1. La2NbSiN5 (space group Ima2): an optimally tuned hybrid with spin-orbit coupling calculated band gap 1.77 eV
2. Eu$_{2}$HF$_{4}$ (space group R$\bar{3}$m): DFT-r2SCAN calculated band gap 0.20 eV
3. BaMgHgAs$_{2}$ (space group I$\bar{4}$m2): r2SCAN+rVV10 calculated band gap 0.30 eV
4. RbTaO$_{3}$ (space group R3m): DFT-r2SCAN calculated band gap 2.93 eV